Calculated properties

Formula	Case	Method	Ir–O distance (bond broken in the reaction) [Å]	Ir-O MBO (bond broken on reaction)	Ti–Cl distance (bond broken in the reaction) [Å]	Ti-Cl MBO (bond broken on reaction)	r(Ir–Cl) for the bond made in the reaction [Å]	Mayer bond index of the Ir-Cl bond that the reaction creates
transition state of the gas-phase ligand exchange Ir(acac)(CO)2 + TiCl4 → IrCl(CO)2 + Ti(acac)Cl3	singlet path, step 1 of 2; acac: acetylacetonate	ωB97X-D3(BJ)	2.09	0.44	2.30	0.85	2.58	0.28